cubic K2Sn2O3 | r2SCAN+rVV10 | shear modulus μ: 21 GPa | elastic modulus (E): 50 GPa
cubic CsBiO3 in Pm-3m | r2SCAN | shear modulus μ: 70 GPa | elastic modulus (E): 169 GPa
orthorhombic ThVO4Br in Cmcm | r2SCAN+rVV10 | shear modulus μ: 30 GPa | elastic modulus (E): 82 GPa
orthorhombic NaAl4Mo3Re4O27 in Pmc21 | r2SCAN | shear modulus μ: 74 GPa | elastic modulus (E): 182 GPa
Hf3Ti2SnB8 in P-6m2 | r2SCAN | shear modulus μ: 186 GPa | elastic modulus (E): 434 GPa
orthorhombic CeTiN2 in Pnma | r2SCAN | shear modulus μ: 125 GPa | elastic modulus (E): 311 GPa
trigonal YHfONTe in P-3m1 | r2SCAN | shear modulus μ: 71 GPa | elastic modulus (E): 178 GPa
AlTaO4 in P2/c | r2SCAN | shear modulus μ: 112 GPa | elastic modulus (E): 289 GPa
tetragonal Dy2MgPd2 in P4/mbm | r2SCAN | shear modulus μ: 26 GPa | elastic modulus (E): 69 GPa
Sc2NiS in Cmcm | r2SCAN | shear modulus μ: 48 GPa | elastic modulus (E): 125 GPa
tetragonal AgZn2InTe4 in I-42m | r2SCAN+rVV10 | shear modulus μ: 18 GPa | elastic modulus (E): 49 GPa
trigonal CuBe3AlO5 in P3m1 | r2SCAN | shear modulus μ: 125 GPa | elastic modulus (E): 313 GPa
Mg2GeP2Se in I-4m2 | r2SCAN+rVV10 | shear modulus μ: 25 GPa | elastic modulus (E): 66 GPa
BaCu3Te3 in P63/m | r2SCAN+rVV10 | shear modulus μ: 16 GPa | elastic modulus (E): 40 GPa
rhombohedral Co5Si9P in R3m | r2SCAN | shear modulus μ: 70 GPa | elastic modulus (E): 186 GPa
rhombohedral La3Mg2As2S2 in R-3m | r2SCAN+rVV10 | shear modulus μ: 43 GPa | elastic modulus (E): 109 GPa